| compound | space group | case | theory | remark | result |
|---|---|---|---|---|---|
| clean Mo(110) surface | - | reaction MoCl5 → MoCl5* (between the inhibitors) at a full inhibitor layer of butanal (bound by butanal → C4H7O* + ½ H2; 5.9 per nm²), less one molecule per cell,, 1.54 nm² cell | r2SCAN+rVV10 | not checked against measurements; other bonds change too; the inhibitors move aside, over an unknown barrier | ΔE, separated reactants → adsorbed products -1.81 eV |
| CoH(PF₃)₄ adsorbed on the Co(0001) surface | - | - | rev-vdW-DF2 | this method missed its lab check on binding energies | harmonic free energy of adsorption at 10 Pa and 200 °C 0.81 eV; harmonic free energy of adsorption at 10 Pa and 300 °C 1.08 eV; harmonic free energy of adsorption at 10 Pa and 400 °C 1.35 eV |
| amorphous InGaZnO₄ cooled from the melt at 270 K/ps | - | Zn atom (with a share of the trapped electrons; neighbours O at 2.00, 2.01, 2.14 and 2.15 Å; nearest metal In at 2.72 Å; 5.16 Å from the defect) at an O vacancy holding one H (charge -1; as H on metal; the missing O was bonded to 2 In and 2 Ga; nearest metals Ga at 2.1 Å, In at 2.4 Å, Ga at 2.4 Å, In at 2.8 Å and In at 3.2 Å) | r2SCAN | such values missed their lab check; a learned potential made the glass; it may ionize in a larger cell; metals trap two of the electrons, and in HSE06 such forms are almost never as stable as charge +1; includes a lasting rearrangement of the glass; the sign means little, as η is near 1 | ⁶⁷Zn quadrupole coupling C_Q (eQV_zz/h) -14.8 MHz; asymmetry parameter η of the electric field gradient tensor 0.90 |
| amorphous In-Ga oxide (In:Ga = 1:2) | - | Ga atom (bonded to 4 O; 3.41 Å from the defect) at interstitial H (charge -1; as a hydroxyl; nearest metals Ga at 2.3 Å, Ga at 2.5 Å, In at 2.7 Å, Ga at 2.9 Å and In at 3.1 Å) | r2SCAN | such values missed their lab check; a learned potential made the glass; metals trap two of the electrons, and in HSE06 such forms are almost never as stable as charge +1 | NQCC C_Q for Ga-71 13.6 MHz; asymmetry parameter η of the electric field gradient tensor 0.38 |
| 4H-SiC | - | Oᵢ–Oᵢ center, 4H polytype, charge -1, spin 1/2, about C1 symmetry, nucleus: O with 3 Si at 1.75 to 1.91 Å, part of the defect, 2.1 Å from the atom with the most spin | r2SCAN on HSE06 geometries | this charge is never the stable one; in a test radical the isotropic part was over 25% off the all-electron value | isotropic hyperfine parameter a for ¹⁷O -65.0 MHz; anisotropic ¹⁷O hyperfine coupling constant b (A∥ = a + 2b) -48.6 MHz |
| HfZrO4 | P21 | interstitial F, an ordered alloy | HSE06 | a lower state may be missing; the guest may have taken a host atom's site; a charge may not be stable; the carriers may be the host's own; the host's gap may be too narrow; this method missed its lab check | trap level Et − Ev (+2/+3) 0.36 eV; trap depth Ec − Et (+2/+3) 5.38 eV; trap level Et − Ev (+1/+2) 0.55 eV; trap depth Ec − Et (+1/+2) 5.20 eV |
| a-Si₃N₄ with 4.3 NH₂/nm² and 4.3 NH/nm² | - | full inhibitor layer of (3-aminopropyl)triethoxysilane (bound by APTES → SiC9H22NO3* + H*, opening a bond of the surface), 1.16 nm² cell, 1.7 molecules per nm² | HSE06-D3(BJ)//r2SCAN+rVV10 | r2SCAN+rVV10 missed its lab check on layers' densities and losses; one patch of a glass that a learned potential made; sensitive to the site; the slab has a lower form; this layer may not form | mean per-molecule reaction energy (ΔE) -1.77 eV; reaction energy for reinstating the most weakly bound molecule in the layer -2.15 eV |
| gas-phase dissociation GaH2(OiPr) → GaH2 + OiPr | - | - | B2GP-PLYP-D3(BJ)//ωB97X-D3(BJ) | not checked against measurements | bond dissociation energy D_0 4.18 eV |
| Gd,F-codoped polar orthorhombic ZrO₂ (Pca2₁) with Gd on 3.12% of cation sites and F on 1.56% of anion sites | - | stress-free, one quasi-random Zr31GdO63F cell, single domain, axis 1 the long one and 3 along the polarization as counted from fluorite | r2SCAN+rVV10 | not checked against measurements | piezoelectric charge coefficient (d33) -2.7 pm/V; piezoelectric charge coefficient (d31) -2.4 pm/V; piezoelectric charge coefficient (d32) -3.1 pm/V; piezoelectric charge coefficient (d15) -2.9 pm/V; piezoelectric charge coefficient (d24) 8.4 pm/V; effective d33,f of a film clamped by its substrate, along c -4.48 pm/V |
| wurtzite-structure AlN with 8.33% of its cation sites occupied by Sc | - | stress-free, one quasi-random Al44Sc4N48 cell | r2SCAN+rVV10 | - | a-axis length 3.142 Å; c-axis lattice parameter 4.987 Å |
| beta1-Mg₃In | - | r2SCAN structure | LAK + Boltzmann transport with a constant relaxation time | the same calculation in r2SCAN missed its lab check on Hall coefficients for a constant mean free path | normal Hall coefficient at 295 K (low field along a, negative for n-type conduction) 1.48 ×10⁻¹⁰ m³/C; low-field ordinary Hall coeff. (295 K, B ∥ c, n-type negative) -0.547 ×10⁻¹⁰ m³/C; direction-averaged ordinary low-field Hall coefficient RH at 295 K (negative for electrons) 0.801 ×10⁻¹⁰ m³/C |
| interstitial Sn atom in fluorinated silicate glass (SiOF) containing 7% F | - | charge 0, mean over cells' lowest sites | PBEsol on r2SCAN geometries | not checked against measurements; the glass is a bond-switching model | formation energy with μ_Sn = E(bulk Sn) 2.74 eV; solution energy referenced to the isolated Sn atom -0.83 eV |
| AlN, layered hexagonal, buckling suppressed by constraint, B dopant on 8.33% of cation sites | - | clamped to the wurtzite phase's (0001) plane at 0% biaxial strain, one quasi-random Al44B4N48 cell | r2SCAN+rVV10 | - | effective CN of Al 3.5; mean bond length at Al sites 1.821 Å; effective CN of B 3.0; mean bond length at B sites 1.488 Å; effective CN of N 3.0; mean bond length at N sites 1.750 Å |
| vacant O site near the boundary between a nitrided SiO₂ film and the polar faces of the 4H polytype of SiC | - | 3.9 Å into the amorphous SiO2 from interface 1, the Si face, (0001), of 4H-SiC against nitrided SiO2, at a site bonded to 2 Si, Fermi level at the VBM of 4H-SiC, against O2 molecules | HSE06 | one site in one model; not converged with the cell's size; not checked against measurements | formation energy, charge state +2 5.19 eV |
| Cl on the Ti site at the (113) twin boundary in C54 TiSi₂ | - | one solute atom per 0.72 nm², with a the shortest axis and c the longest | RPBE | not checked against measurements; a lower, rearranged form isn't counted; the fracture surfaces are metastable | change in ideal work of separation per segregant atom, Rice-Wang thermodynamic model, segregant remaining at its as-fractured site (negative if embrittling) -2.38 eV |
| Cl_O defect in a-In-Zn-O (In/Zn = 1/3) | - | at an O site originally bonded to Zn at 1.92 Å, Zn at 1.96 Å, Zn at 1.99 Å, Zn at 2.02 Å | HSE06 (relaxed in HSE06) | a learned potential made the glass; not checked against measurements; one site in one model; includes a lasting rearrangement of the glass | energy change on filling the oxygen vacancy from ½Cl₂ (charge 0 before and +1 after, Fermi level at the conduction band edge, negative if favourable) -2.66 eV; energy change on filling the oxygen vacancy from ½Cl₂ (charge +2 before and +1 after, Fermi level at the conduction band edge, negative if favourable) -1.96 eV |
| α-cristobalite SiO2(101) with 4.9 single silanols per nm² | - | reaction O-Si(nPr)(OMe)2* + H2O → O-Si(nPr)(OH)(OMe)* + MeOH (co-reactant's ligand exchange; following O-H* + Si(nPr)(OMe)3 → O-Si(nPr)(OMe)2* + MeOH; the grafted Si is bonded to one O of the surface), 1.63 nm² cell | transition-state theory on r2SCAN+rVV10 | this method missed its lab check on barriers; a higher saddle may lie on the way | log10 of the surface reaction rate constant in s⁻¹, starting from the adsorbed state, at 300 °C 1.3; log10 of the surface reaction rate constant in s⁻¹, starting from the adsorbed state, at 400 °C 2.7 |
| transition state of the gas-phase reaction Ru(C2H5)Cp(CO)2 + Si(OH)(NH2)3 → Ru(OSi(NH2)3)(C2H5)(CO)2 + CpH | - | singlet path; second reactant: a molecular model of a silanol on nitride; surface modeled: silicon nitride | ωB97X-D3(BJ) | another of the model's groups binds in the highest saddle, which may lie too low | d(H–C) of the forming bond 1.39 Å; MBO(H···C) for the bond being formed 0.51 |
| AlN | - | V_Al–Y_Al center, net spin 1 μB at charge -2 and 0 μB at charge -3, in a metastable form at charge -3 | HISS | such values missed their lab check | PL band width W(0 K) for electron capture by the -2 state 0.52 eV |
| CdTe | #216 | in tension along [110], other stresses relaxed | r2SCAN | - | d_min(Cd–Te) at peak stress (neighbor pairs of the unstrained lattice) 2.82 Å; max. Cd-Te interatomic distance at max. stress (zero-strain neighbor list) 3.05 Å |
| Si(100)-(2×1), with one OH and one H on each dimer, and every OH on the same side of the row | - | band of the symmetric C-H stretch of CH3 bonded to Si (3 modes per cell) at the reacting site after the step O-H* + SiMe3(NMe2) → O-SiMe3* + HNMe2, 1.2 nm² cell | PBEsol | the product may have lower forms | mean length of the bonds involved in the stretch 1.104 Å |
| decomposition of surface-bound CHNH to surface-bound CH and NH on silicon-terminated NiSi₂(111) | - | - | RPBE//rev-vdW-DF2 | not checked against measurements | reaction energy at infinite separation of the adsorbed species 0.56 eV |
| ZrO2 | P42/nmc | Ca on Zr's site | r2SCAN with HSE06 band edges | a further charge may be stable | most positive stable charge 0.00 e; lowest thermodynamically stable charge state -2 e |
| rutile GeO2 | P42/mnm | F on O's site next to a vacancy of Ge, charge -2, spin 1/2, about Cs symmetry, nucleus: Ge with 6 O at 1.77 to 1.95 Å, 3.36 Å from the atom with the most spin, mean of 2 alike | PBEsol on HSE06 geometries | - | ⁷³Ge quadrupolar coupling constant 41.9 MHz; ∫(ρ↑ − ρ↓) dV over the atom's Voronoi cell -0.001 electrons |